Calculated properties

According to r²SCAN, MnPt3Sb8 (R-3, no. 148) (remark: not the ground state) has a D(E) averaged from about 0.4 eV below to about 0.4 eV above E_F of 0.199 states/eV per atom, a spin polarization near E_F of 8.29 % and a maximum site-projected spin moment of 3.607 μ_B.
At the HSE06 level, Al2GaIn5N4P4 (Pm, no. 6) shows a calculated energy gap of 0.00 eV.
According to HSE06, a (0 0 1)-oriented NiPt2 surface (I4/mmm, no. 139) (11.0 Å film) has a D(E) averaged from about 0.2 eV below to about 0.2 eV above E_F of 0.374 states/eV per atom, a spin polarization near E_F of -20.46 % and a maximum site-projected spin moment of 1.353 μ_B.
At the HSE06 level, a neutral yttrium vacancy (11-fold site) in Bi2PdY6 (P31m, no. 157) (27-atom cell, from the pure elements) (remark: doubtful: it includes the strain energy of another functional's geometry) shows a formation enthalpy of 1.65 eV.
According to HSE06, CoF6MgSn (P312, no. 149) has a calculated energy gap of 4.78 eV.
According to r²SCAN, a (11-20)-oriented Hf4InMgN2 surface (P-6m2, no. 187) (6.4 Å film) has a work function Φ of 3.31 eV.
According to r²SCAN, a tantalum atom occupying a hafnium lattice site (site 2 of 2) in GaHf4N2Sn (P-6m2, no. 187) (1 in 16) has an a-axis lattice constant of 3.217 Å, a lattice parameter c of 14.16 Å and a lattice volume change on a per-atom basis of -0.667 %.
According to r2SCAN+D3(BJ)-ATM, a (1 0 0)-oriented Sc2Se surface (Pnma, no. 62) (3.6 Å film) has a D(E) averaged from about 0.2 eV below to about 0.2 eV above E_F of 1.341 states/eV per atom.
At the LDA level, a sodium atom occupying a zirconium lattice site (7-fold site) in InPb3Zr5 (P63/mcm, no. 193) (1 in 20) shows a D(E) averaged from about 0.4 eV below to about 0.4 eV above E_F of 0.740 states/eV per atom.
At the r²SCAN level, a (1 1 0)-oriented CHfN2Nb2 surface (I4mm, no. 107) (6.7 Å film) shows a work function Φ of 2.81 eV.
At the r²SCAN level, V5Al2 (C2/m) shows a shortest interatomic distance of 2.496 Å.
According to LDA, dittmarite-type H2KNiO5P (remark: doubtful: it includes the strain energy of another functional's geometry) has a formation energy per atom of -1.83 eV per atom.
According to HSE06, a neutral Ge-on-Mg antisite in MgLaRu2Ge2 (P4mm) (24-atom cell) has a D(E) averaged from about 0.4 eV below to about 0.4 eV above E_F of 0.328 states/eV per atom.
At the PET-OMAD-S (machine-learned potential) level, a (1 1 0)-oriented Hf2Nb2Zn surface (I4/mmm, no. 139) (4.7 Å film) shows an E_surf of 1.82 J m⁻².
According to r²SCAN, a neutral boron vacancy in Al3B2Ru4 (P4/mmm, no. 123) (36-atom cell, from the pure elements) has a formation enthalpy of 1.69 eV.
At the r2SCAN+SOC level, a bismuth atom occupying a germanium lattice site in C4GeSi4Sn (Cm, no. 8) (1 in 5) shows a D(E) averaged from about 0.4 eV below to about 0.4 eV above E_F of 0.123 states/eV per atom.
According to HSE06, Al9NbTi2 (Immm, no. 71) has a calculated energy gap of 0.00 eV.
At the PBEsol level, Fe6Ni2Pt (C2/m, no. 12) shows a cell volume per atom of 11.6 Å^3/atom.
According to PBEsol, HgMg2Se4Zn (I-42m, no. 121) has an electron effective mass m* of 0.11 m₀.
According to HSE06, a neutral oxygen interstitial in CLa6O5 (C2/m, no. 12) (36-atom cell) has a D(E) averaged from about 0.4 eV below to about 0.4 eV above E_F of 0.258 states/eV per atom.
At the r2SCAN+SOC level, a (10-11)-oriented Ir3PtRh3 surface (R-3, no. 148) (11.2 Å film) shows a D(E) averaged from about 0.2 eV below to about 0.2 eV above E_F of 1.237 states/eV per atom.
According to HSE06, a freestanding sheet of MoS4Te2W2 (remark: doubtful) has an EA of 3.21 eV.
According to TPSS, Ca2PF (Pmmn) (remark: doubtful: it includes the strain energy of another functional's geometry) has a formation energy per atom of -2.24 eV per atom.
According to r2SCAN+rVV10, a nickel atom occupying an aluminum lattice site (site 1 of 5) in Al7AuSr2 (P4mm, no. 99) (1 in 28) has a D(E) averaged from about 0.4 eV below to about 0.4 eV above E_F of 0.302 states/eV per atom.